{"compound": "amorphous HfO2 with 6.7 OH per nm²", "system": "surface O atom (bonded to H and Hf, and to Hf of the adsorbate; accepting an H bond from O; 1.7 Å below the adsorbate-free surface's top heavy atom) beside the adsorbed product of the step O-Hf(C5H5)(NMe2)2* + H2O → O-Hf(C5H5)(NMe2)(OH)* + HNMe2 (earlier: HfCp(NMe2)3 binds at O-H and loses NMe2 as HNMe2), coverage 0.84 per nm²", "method": "r²SCAN on r²SCAN+rVV10 geometries", "remark": "one small patch, and a learned potential made the glass; the product may have lower forms", "ground-state q_Bader(O) [e]": -1.32, "final-state Bader charge of O, including the core-hole charge [e]": -0.83}
{"compound": "ZrHfO₄", "space_group": "Pc", "system": "scandium–vacancy defect pair (Sc_Hf–V_O), polar o-phase, (001) planes stacked Hf/Zr/Hf/Zr, q = +1, O site with 2 × d(Hf–O) of 2.04–2.13 Å and 1 × d(Zr–O) of 2.17 Å", "method": "r²SCAN", "Bader charge of one O atom 2.0 Å from the defect center [e]": -1.35, "Bader charge of one O atom 2.2 Å from the defect center [e]": -1.36, "Bader charge of one O atom 2.3 Å from the defect center [e]": -1.31, "Bader charge of one O atom 2.6 Å from the defect center [e]": -1.33, "Bader charge of one O atom 2.7 Å from the defect center [e]": -1.33, "Bader charge of one O atom 2.8 Å from the defect center [e]": -1.34}